We ran HSE06 on molybdenum substituting for germanium in argutite (germanium(IV) oxide) (charge 0, spin 1, about D2h symmetry, nucleus: Ge with 6 O at 1.86 to 1.92 Å, 2.92 Å from the atom with the most spin, mean of 2 alike) and found that its nuclear quadrupole coupling constant CQ of ⁷³Ge is -22.2 MHz, its asymmetry of the EFG tensor is 0.56, its N↑ − N↓ in the atom's Voronoi cell is 0.013 electrons, its s-orbital spin population in the atom's PAW sphere is 0.011 electrons, its PAW-sphere p spin population of the atom is 0.004 electrons and its integrated d spin density inside the atomic PAW sphere is 0.001 electrons.